DFT results

Calculations on the (001) surface of rock-salt ScP (space group Fm-3m) (13.3 Å film) with DFT-PBE yield a DOS within ~0.2 eV of EF of 0.119 states/eV per atom.